* clean W(110), MoOF4 adsorbed on a full inhibitor layer of aniline (bound by aniline → C6H6N* + ½ H2; 2.0 per nm²), less one molecule per cell,, slab cell with a surface area of 1.48 nm²: transition-state theory on rev-vdW-DF2//r2SCAN+rVV10 (remark: not checked against measurements; with estimated vibrations) Arrhenius Ea for molecular desorption at 400 °C 4.06 eV, log10 of the rate constant for non-dissociative desorption in s⁻¹ at 250 °C -20.7, log10 of the rate constant for non-dissociative desorption in s⁻¹ at 400 °C -11.9, log10 of the rate constant for non-dissociative desorption in s⁻¹ at 550 °C -6.4
* a-SiO2 with a Si-CH3 coverage of 4.1 nm⁻², Mo(CO)6 adsorbed, slab cell with a surface area of 1.45 nm²: transition-state theory on r2SCAN+rVV10 (remark: not checked against measurements; one patch of a glass that a learned potential made; the slab may have a lower form) Arrhenius Ea for molecular desorption at 250 °C 0.44 eV, log10 of the prefactor of molecular desorption in s⁻¹ at 250 °C 16.7, log10 of the rate constant for non-dissociative desorption in s⁻¹ at 150 °C 11.5, log10 of the rate constant for non-dissociative desorption in s⁻¹ at 250 °C 12.5
* amorphous Si3N4 with 4.3×10¹⁴ cm⁻² NH2 and 4.3×10¹⁴ cm⁻² NH, tetrakis(dimethylamido)titanium adsorbed on a full inhibitor layer of acetic acid (bound by AcOH + NH2* → C2H3O2* + NH3; 4.3 per nm²), less one molecule per cell,, slab cell with a surface area of 1.16 nm²: transition-state theory on ωB97M-V//r2SCAN+rVV10 (remark: not checked against measurements; one patch of a glass that a learned potential made; the slab has a lower form; with estimated vibrations) Arrhenius Ea for molecular desorption at 250 °C 0.89 eV, log10 of the rate constant for non-dissociative desorption in s⁻¹ at 150 °C 8.2, log10 of the rate constant for non-dissociative desorption in s⁻¹ at 250 °C 10.3, log10 of the rate constant for non-dissociative desorption in s⁻¹ at 350 °C 11.6
* amorphous Al2O3 film surface with an areal OH density of 7.2/nm², butanoic acid adsorbed, slab cell with a surface area of 1.11 nm²: transition-state theory on HSE06-D3(BJ)//r2SCAN+rVV10 (remark: not checked against measurements; one patch of a glass that a learned potential made; the slab has a lower form) Arrhenius Ea for molecular desorption at 250 °C 1.45 eV, log10 of the rate constant for non-dissociative desorption in s⁻¹ at 150 °C 1.6, log10 of the rate constant for non-dissociative desorption in s⁻¹ at 250 °C 4.9, log10 of the rate constant for non-dissociative desorption in s⁻¹ at 350 °C 7.1, log10 of the rate constant for non-dissociative desorption in s⁻¹ at 450 °C 8.7